Computed values

When an O atom (bonded to 1 In, 1 Ga and 1 Zn; 2.71 Å from the defect) at interstitial H (charge +1; as a hydroxyl; nearest metals Zn at 2.5 Å, Ga at 2.5 Å, In at 2.6 Å, Zn at 2.6 Å and In at 2.9 Å) in amorphous InGaZnO4 is calculated with r2SCAN (remark: such values missed their lab check; a learned potential made the glass; includes a lasting rearrangement of the glass), the C_Q(¹⁷O) is 4.40 MHz and the electric field gradient asymmetry parameter is 0.49.